With TASK on r2SCAN geometries, we obtain for 3C-SiC (space group F-43m) doped with 1.5×10²¹ cm⁻³ Be occupying 3.12% of the Si sites (ordered neutral dopants, r2SCAN lattice parameters of the pristine host, site symmetry 3m, spin-orbit coupling neglected) (remark: not checked against measurements; another form is close in energy, and other methods may prefer it; its carriers are neither clearly free nor bound; the valence band edge is ill-defined) a calculated mean energy of the in-gap dopant band (minority spin, VBM = 0) of 0.67 eV, a calculated offset from the valence band maximum to the lower edge of the minority-spin in-gap dopant band of 0.37 eV, a calculated top of the minority-spin in-gap impurity band relative to the VBM of 0.87 eV, a filling fraction of the minority-spin dopant-induced band in the bandgap of 0.0 %, a dopant (Be) contribution to the spin-minority defect band in the gap of 5 % and a weight on the first coordination shell of Be of the minority-spin impurity band (IB) within the bandgap of 47 %.